Task: estimate the r²SCAN result for Sb3AsNb4O16 in P1, no. 1.
Answer: ΔEf -2.2 eV per atom

Q: What does optB86b-vdW give for Ti2Se in P63/mmc?
A: The N(E) within ~0.2 eV of EF is 0.685 states/eV per atom.

Task: estimate the LDA result for rhombohedral Sb2Te3 in R-3m (+3.6% shear strain between [1-100] and [11-20]).
Answer: frequency of the lowest Γ-point optical mode (negative values denote imaginary frequencies) 50.02 1/cm

Task: estimate the r2SCAN+rVV10 result for ZnSiAs2 in R3m, no. 160.
Answer: N(E) within ~0.2 eV of EF 0.105 states/eV per atom

Q: What does MACE-MPA-0 (machine-learned potential) give for TiIrRhGa in F-43m, no. 216?
A: The frequency of the lowest Γ-point optical mode (negative values denote imaginary frequencies) is 145.3 1/cm.

Task: estimate the GGA-PBEsol result for KCuCl2 in R-3m (+1% biaxial strain in the (0001) plane) (remark: without LO-TO splitting).
Answer: highest-frequency Γ mode without LO–TO splitting 423 1/cm

Q: What does optB88-vdW give for Pd2Au2Zn in I4/mmm, no. 139?
A: The N(E) within ~0.2 eV of EF is 0.262 states/eV per atom.

Task: estimate the r²SCAN result for RbCrSe2 in R3m, no. 160.
Answer: ΔEf -1.0 eV per atom

Q: What does r²SCAN give for MgSnN2 in I-42d, no. 122 (-2% uniaxial deformation along [100])?
A: The volume per atom is 14 Å^3/atom.

Q: What does GGA-PBEsol give for delafossite PdCoO2 ((0001) biaxial strain, ε = -1.2%)?
A: The volume per atom is 10 Å^3/atom.

Q: What does HSE give for SnGeSi6 in Pm, no. 6?
A: The calculated Eg (direct) is 0.653 eV.

Q: What does r²SCAN give for WZr4TiN6 in P4mm?
A: The N(E) within ~0.4 eV of EF is 0.425 states/eV per atom.

Q: What does r²SCAN give for ZrVGe in P4/nmm, no. 129?
A: The frequency of the lowest Γ-point optical mode (negative values denote imaginary frequencies) is 124.7 1/cm.

Task: estimate the LAK result for Sr2NiP in Amm2, no. 38 (remark: doubtful: it includes the strain energy of another functional's geometry).
Answer: ΔEf -0.6 eV per atom

Q: What does GGA-PBEsol give for Li2Ca2PAs in P-6m2, no. 187 (remark: doubtful: two programs disagree under PBEsol)?
A: The static k value is 48.

Q: What does OFR2 give for Hf2Au3Li in P4mm, no. 99 (using the Hf2Au3Cu cell parameters)?
A: The N(E) within ~0.2 eV of EF is 0.506 states/eV per atom.

Task: estimate the HSE result for Zr2As in P4/nmm.
Answer: N(E) within ~0.4 eV of EF 0.460 states/eV per atom

Task: estimate the PET-OMAD-S (machine-learned potential) result for MgV4GaC2 in P-6m2, no. 187.
Answer: C44 88.20 GPa, VRH Poisson's ratio 0.237, aggregate compressional wave velocity VP 6.821 km/s, polycrystalline shear wave velocity 4.004 km/s and Debye temperature from elastic constants 574.0 K

Measurements on LaAlO3 (R-3c) find a static permittivity of 23 (perovskite, ceramic, at microwave frequency).
Task: estimate the r²SCAN result for rhombohedral LaAlO3.
Answer: static k value 27

Task: estimate the EAM (force field) result for MgAg2Cu in I4/mmm, no. 139 ((110) biaxial strain, ε = -2.4%).
Answer: elastic strain energy 9.965 meV per atom and avg. in-plane stress (+ = tension) -3.945 GPa

Task: estimate the LAK result for InAl3P3As in Amm2, no. 38 (at 1 GPa).
Answer: calculated VBM–CBM gap 1.5 eV

Q: What does GGA-PBEsol give for GaAl2P2N in Imm2?
A: The bulk modulus K is 107 GPa.

Task: estimate the r2SCAN+D3(BJ) result for Y2S2Te in Immm.
Answer: calculated VBM–CBM gap 2.2 eV

Q: What does EAM (force field) give for Ag4CuAl5 in P-6m2, no. 187 (remark: doubtful: it relaxed to a cell whose proportions differ from the given one's by over 8%)?
A: The Hill-averaged shear modulus GH is 31.07 GPa, the E_Hill is 85.04 GPa, the C11 is 170.3 GPa, the C12 is 97.65 GPa, the C13 is 71.80 GPa and the C33 is 153.6 GPa.

Task: estimate the GGA-PBEsol result for Ge3Si5 in P-43m, no. 215.
Answer: calculated Eg (direct) 0.384 eV

Task: estimate the GGA-PBEsol result for Sc6Sn2N in Fm-3m, no. 225 (remark: without LO-TO splitting).
Answer: highest-frequency Γ mode without LO–TO splitting 474 1/cm

Task: estimate the PET-OMat-S (machine-learned potential) result for BaYSb in P4/nmm.
Answer: ΔEf -0.8 eV per atom

Task: estimate the mBJ result for Ga4PAsSb2 in Amm2.
Answer: calculated Eg (direct) 0.802 eV

In the lab, MgCrO4 (phase not stated) shows a formation enthalpy of -318.3 kcal/mol.
Task: estimate the GGA-PBEsol result for MgCrO4 in I41/amd.
Answer: ΔEf -2.1 eV per atom

Q: What does LDA give for Cd2Si2PSbAs2 in C2, no. 5 (-1% uniaxial deformation along [010])?
A: The elastic strain energy is 0.484 meV per atom and the σ (uniaxial, tension positive) is -0.641 GPa.

Q: What does GGA-PBEsol give for WMoRu2 in P4/mmm, no. 123?
A: The frequency of the lowest Γ-point optical mode (negative values denote imaginary frequencies) is 123.1 1/cm, the ab-plane electron-phonon resistivity at 300 K is 12.48 uOhm cm, the phonon contribution to the c-axis resistivity at 300 K is 16.09 uOhm cm, the electron-phonon coupling constant λ is 0.917 and the mean free path of electrons at 300 K is 4.125 nm.

Task: estimate the HSE result for K2CaSnS4 in P2/m, no. 10.
Answer: frequency of the lowest Γ-point optical mode (negative values denote imaginary frequencies) 66.61 1/cm